InGaAlP$_3$ in #156, +2% equibiaxial strain in (0001), other strain components zero
functional: TASK
CBM effective mass: 0.18 m0

Sn$_2$Si$_3$C$_4$Ge in #8, (001)-plane biaxial strain: +2%
functional: DFT-r2SCAN
average volume per atom: 15.0 Å^3/atom

TaNbAsP in #44, (100)-plane biaxial strain: +0.5%
functional: DFT-PBE
remark: doubtful: the k-mesh, or the interpolation on it, may be too coarse
N(E) within ~0.2 eV of E$_F$: 0.151 states/eV per atom

Ga$_4$SeS$_3$ in #156, +1.2% [1-100] uniaxial strain
functional: PBE+D3(BJ)
average transverse strain: -0.272 %